Calculations on C6H8N2O3 [P-1] with r²SCAN + spin-orbit coupling yield a spin-splitting energy ΔE (VB) of 0.00 meV, a valence-band spin-splitting coefficient α of 0.00 eV Å, a conduction band spin-splitting energy of 0.00 meV and a conduction band spin splitting parameter αc of 0.00 eV Å.